| crystal | case | functional | remark | reaction energy per molecule, averaged over the layer [eV] | adsorption reaction energy of the weakest-bound molecule in the layer (negative = exothermic) [eV] |
|---|---|---|---|---|---|
| clean (110) surface of tungsten | full inhibitor layer of (3-aminopropyl)triethoxysilane (bound by APTES → SiC7H18NO2* + C2H5O*), 1.48 nm² periodic slab, molecular surface concentration 1.3 nm⁻² | optB88-vdW//r²SCAN+rVV10 | r2SCAN+rVV10 missed its lab check on layers' densities and losses | -3.21 | -2.68 |